crystal & space group & case & theory & EA [eV] \\
\hline
orthorhombic Ga$_{3}$PAs$_{2}$(110) slab & Cmc2$_{1}$ & film thickness 11.6 Å & DFT-HSE06 & 3.6 \\